crystal; symmetry; system; method; remark; A_iso(¹⁸¹Ta) [MHz]
rutile SnO₂; P4₂/mnm, no. 136; Ta–Ga defect pair (Ta_Sn–Ga_Sn), charge +1, spin 1/2, about Cs symmetry, nucleus: Ta with 6 O at 1.90 to 2.06 Å, part of the defect, 4.83 Å from the atom with the most spin; DD-PBE0 on HSE06 geometries; "transition-metal guests' couplings missed their lab check; the PAW potential made test molecules' isotropic parts too large; the isotropic part lacks core polarization"; -0.09